Calculated properties

HSE06 predicts that Mg on Si's site next to P on Si's site in 4H-SiC (P63mc) (4H polytype, charge 0, spin 1/2, on the quasi-cubic site of Si and the quasi-cubic site of Si, about C1 symmetry, nucleus: C with 4 Si at 1.88 to 1.90 Å, 2.88 Å from the atom with the most spin) has a principal ¹³C hyperfine value (smallest in size) of 10.3 MHz, a principal ¹³C hyperfine value (middle in size) of 10.5 MHz, a principal ¹³C hyperfine value (largest in size) of 28.9 MHz and a core-polarization part of the isotropic ¹³C hyperfine coupling of -6.54 MHz.

HSE06 predicts that Co on a lattice site in cubic diamond (C) (charge -1, spin 1, about C3v symmetry, nucleus: C with 3 C at 1.51 to 1.52 Å and 1 Co at 1.76 Å, 1.76 Å from the atom with the most spin) has a principal ¹³C hyperfine value (smallest in size) of -19.8 MHz, a principal ¹³C hyperfine value (middle in size) of -19.8 MHz, a principal ¹³C hyperfine value (largest in size) of -27.0 MHz and a core-polarization part of the isotropic ¹³C hyperfine coupling of 4.89 MHz.